First-principles data

La2Th3Sn3B in P63/mcm; r2SCAN+rVV10; computed E$_g$: 0.00 eV
NaCaBO$_3$ in P6$_3$/m; DD-r2SCANH; computed E$_g$: 7.23 eV
Si17N21 in C2/m; DD-r2SCANH; computed E$_g$: 4.29 eV
HgSiSe$_3$ in C222$_1$; an optimally tuned hybrid with spin-orbit coupling; computed E$_g$: 2.48 eV